First-principles data

optB88-vdW//rev-vdW-DF2 run on HI* → H* + I* on C6H6-precovered Mo(110) (1.7 C6H6/nm²), 1.75 nm² cell (remark: the same calculation in rev-vdW-DF2 missed its lab check on clean surfaces' barriers) finished: activation energy (Ea) relative to the adsorbed reactant state = 0.03 eV, reverse activation barrier from the separately adsorbed products = 2.53 eV
RPBE//rev-vdW-DF2 run on reaction Rh(C2H4)2(acac)* → Rh(C2H4)2* + acac* on Rh(211) precovered with 7.9 O per nm², 1.78 nm² cell, acac: acetylacetonate (remark: the surface itself rearranges; the barrier may be too high, as the path starts above the reactants' lowest state; the saddle has no imaginary mode on a rigid slab; the layer rearranges into a higher form than its reference, and a lower one may exist; DFT didn't follow the whole path; the reactant is unbound in this method, so this means little) finished: activation energy (Ea) relative to the adsorbed reactant state = 2.56 eV